crystal, symmetry, system, functional, result
Ta3V, #63, -, PBEsol, electron-phonon coupling constant λ 1.176; electrons' mean free path at 300 K 2.206 nm
Li2LaBiS4, #10, -, r²SCAN, volume 22.4 Å³ per atom
Ca2PtPd, #123, -, HSE12s, elastic Debye temperature 221.7 K
Lu3ScZn2In2, #107, -, HSE06, density of states within about 0.4 eV of the Fermi level 0.477 states/eV per atom; shear modulus (Hill average) 38.09 GPa; Young's modulus (Hill average) 96.25 GPa; highest zone-centre vibration of the computed cell 199.7 cm⁻¹; energy of mixing from Sc2ZnIn and Lu2ZnIn in the P4/mmm structure 6.029 meV/atom; Poisson's ratio (Hill average) 0.263
GaBN2, Cm, -, LDA, energy of mixing from GaN and BN in the P63mc structure 378.8 meV/atom
Zr3S5Te, #156, +3% axial strain along [11-20] at fixed cross-section, r2SCAN+D3(BJ), mean distance to the nearest neighbour 2.597 Å; shortest distance from Te to its first shell of neighbours 2.891 Å; longest distance from Te to its first shell of neighbours 2.919 Å
TiMnTe4, #164, under an applied pressure of 0.5 GPa, rev-vdW-DF2, magnetic moment 0.45 μB per atom
corundum-type V2O3, #167, -, PBEsol, magnetic moment 0.44 μB per atom
ZnLi2SiS4, #31, -, r²SCAN, lowest optical phonon at the zone centre (negative if imaginary) 76.17 cm⁻¹; mean electronic relative permittivity 4.333; long-wavelength refractive index (mean over directions) 2.082
MnIrTe, #216, -, r²SCAN, bulk modulus 129 GPa
TiWC, #31, -, r²SCAN, volume 12.5 Å³ per atom
K2BeO2, I4/mmm, -, LDA, electron effective mass 0.48 electron masses